First-principles data

- HgCd3S2Te2 in P3m1: SevenNet-l3i5 (machine-learned potential) C44 11.22 GPa, polycrystalline Poisson's ratio ν (Hill average) 0.362, longitudinal sound speed in the polycrystalline material 3.148 km/s, isotropic aggregate V_S 1.465 km/s, Debye temperature from elastic constants 155.9 K
- Zn8SeTe7 in P-4m2: PET-OMat-S (machine-learned potential) C44 28.53 GPa, polycrystalline Poisson's ratio ν (Hill average) 0.298, longitudinal sound speed in the polycrystalline material 3.638 km/s, isotropic aggregate V_S 1.953 km/s, Debye temperature from elastic constants 211.8 K